SnGeSeTe (space group Pm, monoclinic) / HSE06@PBE / theoretical band gap: 0.62 eV